Computed values

Calculations on Sb_P (4-fold site) in RbZn4P3 (rubidium zinc phosphide) (R-3m) (1 of 12 replaced) with HSE06 yield a calculated largest gap near EF of 0.858 eV and a calculated E_LUMO − E_HOMO of 0.858 eV.
With r2SCAN+rVV10, we obtain for Ru_Se (site 1 of 2) in epsilon-InSe (1 of 16 replaced) a net spin magnetization integrated over the cell of 2 μ_B and a max. atomic spin moment ms of 1.778 μ_B.
Calculations on theta-CuGa2 (0 0 1) (P4/mmm) (thickness t = 11.5 Å) with r2SCAN+D3(BJ) (remark: doubtful: it includes the strain energy of another functional's geometry) yield a surface energy per unit area of 1.4 J/m^2.
Calculations on Zn_Al (site 1 of 2) in ScInAl2N4 (scandium indium aluminum nitride) (Pmm2) (1 of 8 replaced) with r2SCAN yield an a of 3.038 Å, a b of 4.427 Å, a unit-cell parameter c of 6.119 Å, an average bond length at the dopant site (6 nearest neighbors) of 2.186 Å and a ΔV_atom/V_atom of 1.006 %.
With PBEsol, we obtain for neutral Ga_Rh in intermetallic Sc4RhZnGa2 (R-3m) (supercell size: 32 atoms, reference: pure elements) an E_f of 0.5 eV.
Calculations on intermetallic TiNbNi (0 1 0) (Ima2) (thickness t = 6.1 Å) with PET-OMat-S (machine-learned potential) yield a surface energy per unit area of 2.1 J/m^2.
With r2SCAN, we obtain for Sc substituting for Cu in Pt2CuAl (P4/mmm) (1 in 8) a DOS within ~0.4 eV of EF of 0.248 states/eV per atom.
Calculations on As4Ga4InP (Imm2) with PBEsol+D3(BJ) (remark: doubtful: it includes the strain energy of another functional's geometry) yield a formation enthalpy of -0.3 eV atom⁻¹.
Calculations on intermetallic MgYCo2Cu2 (Imm2) with WC yield a DOS within ~0.4 eV of EF of 0.724 states/eV per atom, a near-EF spin polarization of -28.23 % and a max. atomic spin moment ms of 1.010 μ_B.
With r2SCAN, we obtain for Zn_Pt (site 2 of 2) in intermetallic FePt3 (P4/mmm) (1 of 24 replaced) a DOS within ~0.4 eV of EF of 0.664 states/eV per atom, a near-EF spin polarization of 0.40 %, a net spin magnetization integrated over the cell of 0.112 μ_B and a max. atomic spin moment ms of 3.626 μ_B.
With HSE03, we obtain for Al2CN2Ti5 (R-3m) a DOS within ~0.4 eV of EF of 0.371 states/eV per atom.
Calculations on Ru substituting for Al in NiAl2O4 (I41/amd) (1 in 8) with HISS yield a net spin magnetization integrated over the cell of 9 μ_B and a max. atomic spin moment ms of 1.745 μ_B.
With PBEsol+DMFT, we obtain for Cu2AlFeS4 (I-4) a calculated electronic band gap of 0.0 eV.
Calculations on Mg3S2Se (0 1 0) (Immm) (thickness t = 5.3 Å) with r2SCAN+D4 yield a calculated min. direct gap of 3.231 eV.
Calculations on intermetallic LaScTiIr2 (1 0 0) (I-4m2) (thickness t = 6.4 Å) with vdW-DF yield a DOS within ~0.2 eV of EF of 0.881 states/eV per atom.
Calculations on a freestanding sheet of Br2Se2Zr (P-1) (thickness of 2 layers) with rVV10 yield an E_vac − E_CBM of 4.6 eV.
Calculations on Sr5PbTe6 (strontium lead telluride) (P-31m) with SevenNet-l3i5 (machine-learned potential) yield a transverse wave speed cT in a polycrystalline solid of 1.733 km s⁻¹ and a θD from the mean sound velocity of 170.5 K.
Calculations on Pb_Sn (site 1 of 2) in intermetallic Mg2Sn5 (P4/mbm) (10% Pb doping) with r2SCAN (remark: doubtful: the cells may differ in a second way, such as a distortion that only some of them made, so their differences needn't come from the stated change) yield an average bond length at the dopant site (10 nearest neighbors) of 3.236 Å.
With PBEsol+DMFT, we obtain for Zn_Co in full-Heusler Co2FeGa (12.5% Zn doping) a largest local d moment surviving at long times in the paramagnet of 2.478 μ_B and a maximum instantaneous local moment of a d shell of 2.699 μ_B.
Calculations on the (110) surface of Sc4PdIn3 (P4/mmm) (7.0 Å film) with HSE06 yield a DOS within ~0.2 eV of EF of 0.619 states/eV per atom.
Calculations on intermetallic ScPt6In (P4/mmm) with r2SCAN yield a cell volume per atom of 16 A^3/atom.
With PBEsol+DMFT, we obtain for the (110) surface of Cr2CoGe (F-43m) (4.0 Å film) a largest local d moment surviving at long times in the paramagnet of 1.019 μ_B, a maximum instantaneous local moment of a d shell of 2.286 μ_B and a QP mass enhancement of 1.828.
With SOGGA, we obtain for the (0 1 0) facet of CuCdAlTe3 (copper cadmium aluminum telluride) (Cm) (thickness t = 4.3 Å) a calculated electronic band gap of 1.7 eV.
With rVV10, we obtain for a sheet of YInI6 (C2) (1 layer) a formation enthalpy of -1.2 eV atom⁻¹.